Calculated properties

[LDA] tetragonal Sc₄AlInSi₄ (P4/m, #83), applied [110]–[001] shear of +2.25%: mean density of states in a window of roughly ±0.2 eV centred on E_F = 0.370 states/eV per atom